crystal & symmetry & system & method & remark & result \\
\hline
wurtzite AlN & P63mc & Be on Al's site next to Ti on Al's site & r²SCAN & - & binding energy (positive if they attract) (Be_Al(0) + Ti_Al(+1) → Be_Al–Ti_Al(+1)) 0.09 eV; binding energy (positive if they attract) (Be_Al(-1) + Ti_Al(+1) → Be_Al–Ti_Al(0)) 0.69 eV; binding energy (positive if they attract) (Be_Al(-1) + Ti_Al(0) → Be_Al–Ti_Al(-1)) 0.20 eV; binding energy (positive if they attract) (Be_Al(-1) + Ti_Al(-1) → Be_Al–Ti_Al(-2)) -0.42 eV \\
CaAg2F6 & P-1, #2 & (1-10) facet, F termination above F, F and CaAg2 & r2SCAN+rVV10 & - & surface energy 0.4 J/m2 \\
Sr3GaP3 & Cmce & (100) surface, ending in 2 Sr over 2 P, from the bulk band edges & HSE06 & - & ionization energy 3.6 eV \\
β-anhydrous magnesium sulfate & - & Li-for-Mg substitution (Li_Mg) & HSE06 & further charges may be stable & transition level above valence band (0/-1) 0.67 eV; transition level below conduction band (0/-1) 7.17 eV \\
PrRu2P2 & I4/mmm & (103) surface, ending in Ru over P & r²SCAN & - & surface energy 1.4 J/m2 \\
monoclinic zirconium(IV) oxide & P21/c, #14 & Sr-for-Zr substitution complexed with a Nb-for-Zr substitution (Sr_Zr–Nb_Zr) & HSE06 & the host may rearrange around Nb_Zr–Sr_Zr(+2); a lower state of Nb_Zr–Sr_Zr(+2) may be missing; the host may rearrange around Sr_Zr(+2) & binding energy (positive if they attract) (Fermi level at the host's own trapped hole's level) 0.29 eV \\
strontium dialuminate & Pmn21, #31 & (210) facet, O termination above Al & r²SCAN & - & theoretical gap at face 2.25 eV \\
La3Ga & Pm-3m, #221 & (110) facet, half a plane of La termination above LaGa & r²SCAN & - & surface energy 0.8 J/m2 \\